First-principles data

- amorphous HfO₂ with 6.7 OH/nm², reaction O-H* + Hf(NMe2)4 → O-Hf(NMe2)3* + HNMe2 (Hf(NMe2)4 = tetrakis(dimethylamido)hafnium) at a full inhibitor layer of 1-hexyne (bound by BuCCH + OH* → C6H9* + H2O; 5.0 per nm²), less one molecule per cell,, lateral cell area 1.19 nm², under 10 Pa of gas: transition-state theory on ωB97M-V//r2SCAN+rVV10 (remark: not checked against measurements; a surface atom is drawn up, over an unknown barrier; an unconfirmed saddle; one patch of a glass that a learned potential made; with estimated vibrations) Arrhenius activation energy of the reaction from the adsorbed state (250 °C) 1.62 eV, log10 of the rate constant of the reaction from the adsorbed state in s⁻¹ (250 °C) -5.7, log10 of the reverse rate constant in s⁻¹ (250 °C) 6.2, log10 of the reaction probability per collision (250 °C) -16.2